First-principles data

cubic Cu (Fm-3m, cubic), cleavage along a (111) plane doped with Ag at Cu sites, 6.03 Ag per nm² or 1 per 3 primitive cells of the plane, neutral cell, cut between atomic planes 2.06 Å apart | r2SCAN+rVV10 on r2SCAN geometries (remark: not checked against measurements) | change in rigid work of separation per Ag atom relative to the pure crystal: -0.42 eV | maximum traction under rigid separation (estimated at the r2SCAN peak-traction opening): 20.9 GPa | relative change in peak traction compared with the pure crystal, estimated at the r2SCAN peak opening: -13.0 %